Calculations on HfO8TiZr2 (Pm, No. 6) with PBEsol+DMFT yield a largest paramagnetic-state d-shell local moment at long times of 0.018 μB and a maximum equal-time d-shell moment of 1.178 μB.

Calculations on Co2GaY3 (P4/mmm, No. 123) (fixed Sc3Co2Ga cell) with PBEsol+DMFT yield a largest paramagnetic-state d-shell local moment at long times of 0.260 μB, a maximum equal-time d-shell moment of 1.411 μB and a mass enhancement m*/m of 1.365.

With PBEsol+DMFT, we obtain for Co2Fe3Ni (C2/m, No. 12) a largest paramagnetic-state d-shell local moment at long times of 2.138 μB and a maximum equal-time d-shell moment of 2.529 μB.

With PBEsol+DMFT, we obtain for Mo2Ta (Cmcm, No. 63) a largest paramagnetic-state d-shell local moment at long times of 0.064 μB, a maximum equal-time d-shell moment of 1.746 μB and a mass enhancement m*/m of 1.062.

Calculations on Ir2NiZr (P4/mmm, No. 123) with PBEsol+DMFT yield a largest paramagnetic-state d-shell local moment at long times of 0.129 μB, a maximum equal-time d-shell moment of 1.065 μB and a mass enhancement m*/m of 1.177.

With PBEsol+DMFT, we obtain for NiGa2Se4 (I-42m) a largest paramagnetic-state d-shell local moment at long times of 0.561 μB, a maximum equal-time d-shell moment of 1.079 μB and a mass enhancement m*/m of 1.708.

Calculations on BaO6PdPt2 (Cmmm, No. 65) (fixed SrPdPt2O6 cell) with PBEsol+DMFT yield a largest paramagnetic-state d-shell local moment at long times of 0.023 μB and a maximum equal-time d-shell moment of 0.847 μB.

With PBEsol+DMFT, we obtain for Ga2PtRh3 (P2/m, No. 10) a largest paramagnetic-state d-shell local moment at long times of 0.094 μB, a maximum equal-time d-shell moment of 1.226 μB and a mass enhancement m*/m of 1.126.

Calculations on Mo with PBEsol+DMFT yield a largest paramagnetic-state d-shell local moment at long times of 0.000 μB, a maximum equal-time d-shell moment of 1.748 μB and a mass enhancement m*/m of 1.098.

With PBEsol+DMFT, we obtain for Ag2AuTi (I4/mmm, No. 139) a largest paramagnetic-state d-shell local moment at long times of 0.701 μB, a maximum equal-time d-shell moment of 1.792 μB and a mass enhancement m*/m of 1.590.

Calculations on 3R-MoS2 (R3m) with PBEsol+DMFT yield a largest paramagnetic-state d-shell local moment at long times of 0.011 μB and a maximum equal-time d-shell moment of 1.725 μB.

Calculations on CuNiPt2 (Pmmm, No. 47) with PBEsol+DMFT yield a largest paramagnetic-state d-shell local moment at long times of 0.398 μB, a maximum equal-time d-shell moment of 1.055 μB and a mass enhancement m*/m of 1.478.

Calculations on CuNi4AlP (P4/mmm) (on the lattice of PdNi4AlP) with PBEsol+DMFT yield a largest paramagnetic-state d-shell local moment at long times of 0.042 μB, a maximum equal-time d-shell moment of 0.986 μB and a mass enhancement m*/m of 1.252.

With PBEsol+DMFT, we obtain for NbTa4 (I4/mmm, No. 139) (fixed NbW4 cell) a largest paramagnetic-state d-shell local moment at long times of 0.087 μB, a maximum equal-time d-shell moment of 1.720 μB and a mass enhancement m*/m of 1.021.

Calculations on CTiZr (Pmmn, No. 59) with PBEsol+DMFT yield a largest paramagnetic-state d-shell local moment at long times of 0.082 μB, a maximum equal-time d-shell moment of 1.532 μB and a mass enhancement m*/m of 1.036.

With PBEsol+DMFT, we obtain for AgF6K2Rh (Fm-3m, No. 225) a largest paramagnetic-state d-shell local moment at long times of 0.020 μB and a maximum equal-time d-shell moment of 0.831 μB.